[r2SCAN+D4] Li2H3IO6 [No. 8]: elastic shear modulus = 26 GPa, modulus of elasticity in tension = 68 GPa
[r2SCAN+U] Ba2Sr2Ni8V7MoO32 [No. 5]: bulk modulus K = 100 GPa